Calculated properties

Crystal; Case; Method; Remark; Result
amorphous InGaZnO4 quenched at 3 K/ps; nearest metal to an H on metal at an O vacancy holding one H (charge +1); r²SCAN ΔSCF; "not checked against measurements; a learned potential made the glass; without the cell's charged background, about 0.2 eV higher per unit of positive charge; some sites include a lasting rearrangement of the glass"; "mean shift in In 3d core-electron binding energy (ΔCEBE) across 5 sites where the atom is indium, measured from that element's average in the defect-free film 0.19 eV; min. ΔBE(In 3d) (5 In sites, vs. mean In BE of the defect-free film) -0.31 eV; In 3d core-level binding energy shift relative to the In average in the defect-free film (maximum over 5 sites where the atom is In) 0.67 eV; mean shift in Zn 2p core-electron binding energy (ΔCEBE) across 7 sites where the atom is zinc, measured from that element's average in the defect-free film 0.25 eV; min. ΔBE(Zn 2p) (7 Zn sites, vs. mean Zn BE of the defect-free film) -0.08 eV; Zn 2p core-level binding energy shift relative to the Zn average in the defect-free film (maximum over 7 sites where the atom is Zn) 0.70 eV"
amorphous SiO2 surface with an OH density of 4.1 nm⁻²; "reaction [C2H3O2]* + MoCl5 → Cl* + [C2H3O2]MoCl4 at a full inhibitor layer of acetic acid (bound by AcOH + OH* → C2H3O2* + H2O; 3.4 per nm²), 10 Pa gas pressure, 1.45 nm² cell"; transition-state theory on r²SCAN+rVV10; "not checked against measurements; from a constrained structure, not a true saddle; one patch of a glass that a learned potential made; the slab has a lower form; with estimated vibrations"; "base-10 logarithm of the per-site net rate in s⁻¹ at 250 °C, assuming no competing reactions -7.0; base-10 logarithm of the per-site net rate in s⁻¹ at 400 °C, assuming no competing reactions -5.6; base-10 logarithm of the per-site net rate in s⁻¹ at 550 °C, assuming no competing reactions -4.6"